Calculated properties

HSE06 ΔSCF on r²SCAN+rVV10 geometries gives a surface Al atom (bonded to 3 O, and to Cl of the adsorbate; 0.3 Å above the adsorbate-free surface's top heavy atom) beside reacted SiMeCl3 (split into CH3Cl2Si (on Al and O) and Cl (on Al)) on bare alpha-Al2O3 (0001) (coverage 0.73 × 10¹⁴ cm⁻²) (remark: its lab check passed, but had no case like this; other products may be lower) an Al 2p3/2 core-level shift with respect to the substrate line of 0.23 eV.